Computed values

Within r²SCAN+rVV10, a free-standing (101) film of 3 cation layers cut from tetragonal (P42/nmc) ZrO2 (indexed on a 3.6 × 3.6 × 5.2 Å cell, in-plane lattice relaxed, with areas as cut, bare) (remark: this method missed its lab check; the film left that phase as it relaxed, and what it became depends on the search) is found to have a percentage change from bulk in the separation of cation layers 1 and 2 (labelled from the surface inwards, mean of upper and lower faces) of 2.9 %.